amorphous In-Ga-Zn oxide (In:Ga:Zn = 2:3:1), O atom (neighbours Ga at 1.87 Å (which has 6 O), In at 2.08 Å (6 O), In at 2.12 Å (5 O); 3.84 Å from the defect) at an O vacancy (charge +2; the missing O was bonded to 2 In and 2 Zn; nearest metals In at 1.8 Å, Zn at 2.0 Å, Zn at 2.3 Å, In at 3.0 Å and Ga at 3.3 Å), 1 eV broadening, energy scale calibrated to ZnO's measured peak by LAK with a full core hole on r2SCAN geometries (remark: such values missed their lab check; a learned potential made the glass) -> O K-edge XANES onset energy at σ = 0.25 Mb 531.67 eV, E_centroid (O K-edge XAS, 528–548 eV) 538.69 eV, location of the 1st of 3 maxima in the O K-edge absorption cross-section 533.1 eV, O K-edge XAS peak position (peak 2 of 3) 539.4 eV, energy position of peak 3 of 3 in the O K-edge absorption spectrum 546.2 eV
nonpolar orthorhombic Pbcn HfO2 co-doped with 6.25% Gd on the cation sublattice and 3.12% F on the anion sublattice, zero external stress, random alloy modelled by one Hf30Gd2O62F2 SQS by DFT-r2SCAN (remark: not checked against measurements) -> energy relative to the polar o-phase (Pca2_1) 33.3 meV per formula unit
3C-silicon carbide, Ni-for-Si substitution, 3C polytype, charge +1, spin 1/2, about C3v symmetry, nucleus: Si with 4 C at 1.87 to 1.91 Å, 3.08 Å from the atom with the most spin, mean of 6 alike by DD-PBE0 on HSE06 geometries (remark: the isotropic part lacks core polarization) -> isotropic hyperfine constant a(²⁹Si) -2.10 MHz, b(²⁹Si) (A∥ = a + 2b) -0.26 MHz
amorphous oxide of In and Ga in the atomic ratio 1:5, O atom (bonded to 3 Ga; 3.01 Å from the defect) at an O vacancy (charge 0; the missing O was bonded to 3 Ga; nearest metals Ga at 1.7 Å, Ga at 2.2 Å, Ga at 2.2 Å, Ga at 3.4 Å and Ga at 3.5 Å) by DFT-r2SCAN (remark: such values missed their lab check; a learned potential made the glass; includes a lasting rearrangement of the glass) -> ¹⁷O quadrupole coupling constant (C_Q) 4.65 MHz, η (EFG) 0.40